DFT results

LDA predicts that Mo3B2 [P4/mbm] has a calculated band gap of 0.00 eV.

SCAN+rVV10 predicts that rhombohedral intermetallic Ta2W3Al2 [R-3m, No. 166] has a volume of 15.9 Å³/atom.

r2SCAN+rVV10 predicts that rhombohedral Au2In2SnSb (gold indium tin antimonide) [R3m, No. 160] has a volume of 24.4 Å³/atom.

HSE06+D3 predicts that monoclinic C6H5PO3 [P21/m, No. 11] (at 1 GPa) has a density of 1.683 g/cm³, a mean distance to the nearest neighbour of 1.160 Å and a mean distance from the P site to its 3 nearest neighbours of 1.612 Å.

PBEsol predicts that monoclinic intermetallic Ru3Ir3Co [Cm, No. 8] (spins 120° spiral) has a density of states within about 0.4 eV of the Fermi level of 1.145 states/eV per atom, a largest spin moment on one atom of 0.822 μB and an energy relative to the parallel start of 99.41 meV per Co atom.

rVV10 gives monoclinic Cu2HfTe3 (copper hafnium telluride) [P21/m, No. 11] an energy of formation of -0.39 eV/atom.

PET-MAD-S 1.6 (machine-learned potential) predicts that orthorhombic ordered Ge0.375Si0.625 [Fmm2, No. 42] has a volume of 21.1 Å³/atom.

PBEsol gives tetragonal intermetallic BaMg2Au3 [P4/mmm, No. 123] (remark: doubtful) a density of states within about 0.2 eV of the Fermi level of 0.415 states/eV per atom.

HSE06+D3(BJ) predicts that triclinic C4H8N10O8 [P-1, No. 2] (+1.6% biaxial strain in the (010) plane, other dimensions held) has a calculated smallest direct gap of 3.820 eV.

r2SCAN gives monoclinic ordered BaSn0.75Ge2.25 [Cm, No. 8] (+0.8% uniaxial strain along [001]) a lattice constant a of 11.56 Å, a lattice constant b of 11.34 Å, a lattice constant c of 8.672 Å, a density of 6.049 g/cm³, a mean distance to the nearest neighbour of 2.825 Å and a shortest distance from Ba to its first shell of neighbours of 3.381 Å.

WC gives tetragonal intermetallic AlMn [P4/mmm, No. 123] (-1.2% biaxial strain in the (001) plane) (remark: not the ground state) a net moment of 0.00 μB/atom.

LDA gives tetragonal GeSnO2I2 [P4mm, No. 99] (remark: doubtful: it relaxed to a cell whose proportions differ from the given one's by over 8%) an energy of formation of -1.18 eV/atom.

AM05 predicts that A15 V3Au (+1.5% biaxial strain in the (111) plane, other dimensions held) has a density of states within about 0.2 eV of the Fermi level of 1.842 states/eV per atom.

rev-vdW-DF2 predicts that alpha-SeO2 (at 3 GPa) has a median energy of the optical transitions of 6.261 eV.

r2SCAN predicts that MgVO3 [R-3] (spins ferromagnetic) has a lattice constant a of 4.987 Å, a lattice constant c of 13.80 Å, a density of 4.130 g/cm³ and a mean distance to the nearest neighbour of 1.883 Å.

r2SCAN gives Ba2SrTi3O9 [Cm] a shortest distance from Ti to its first shell of neighbours of 1.884 Å and a longest distance from Ti to its first shell of neighbours of 2.126 Å.

HSE06 gives tetragonal Fe6CoSi7 (iron cobalt silicide) [P4/mmm, No. 123] an energy of formation of -0.04 eV/atom.

HSE06 predicts that Nb3Pt2 [P63/mmc] (on the lattice of Mo3Pt2) has a density of states within about 0.2 eV of the Fermi level of 0.583 states/eV per atom.

PBEsol predicts that RuNi4Si5 [Cmmm] has an energy of formation of -0.43 eV/atom.

r2SCAN+D3(BJ) predicts that Sn4TeS7 [P3m1] (+3% biaxial strain in the (0001) plane, other dimensions held) has a mean electron mass of 0.49 m_e.

PET-MAD-S 1.6 (machine-learned potential) predicts that orthorhombic PbAg2SnS4 (lead silver tin sulfide) [I222, No. 23] (started as I222 (form 1)) has an energy of formation of -0.41 eV/atom.

r2SCAN+D3(BJ) gives CuSiO3 [Pmma] (-2.4% biaxial strain in the (001) plane) (remark: not the ground state) a net moment of 0.20 μB/atom.

PBE0-1/3 predicts that tetragonal SnGe2SiSe8 [P-4, No. 81] has an onset of strong absorption (10 per μm) of 4.017 eV, a reflectance at 589 nm of 20.46 %, a refractive index at 589 nm of 2.652, an extinction coefficient at 589 nm of 0.000, a refractive index at 193 nm of 3.269 and an extinction coefficient at 193 nm of 1.938.

TASK predicts that SiCl3 [R-3] (remark: doubtful) has a hole mass (harmonic mean over directions) of 2.684 m_e.

r2SCAN predicts that hexagonal intermetallic Mn3Pb [P63/mmc, No. 194] (at 2 GPa) has a volume of 17.6 Å³/atom.

r2SCAN gives Ga2Al2P3Sb [Cm] an energy of formation of -0.50 eV/atom.

LDA gives trigonal intermetallic RuCoCu2Al6 [P3m1, No. 156] a density of states within about 0.2 eV of the Fermi level of 0.346 states/eV per atom.

r2SCAN gives trigonal GaAlB2P4 [P3m1, No. 156] a volume of 15.9 Å³/atom.

HSEsol predicts that orthorhombic Mn3Ga2Si (manganese gallium silicide) [Cmmm, No. 65] has a calculated band gap of 0.00 eV.

r2SCAN+D3(BJ) predicts that orthorhombic CS2 [Cmce, No. 64] (at 2 GPa) (remark: doubtful) has a mean electron mass of 1.08 m_e.

optPBE-vdW gives cubic Ni2SiSe4 [Fd-3m, No. 227] an energy of formation of -0.21 eV/atom.

PBEsol predicts that tetragonal Ba4Ti3O10 (barium titanium oxide) [I4/mmm, No. 139] has a mean electron mass of 0.63 m_e.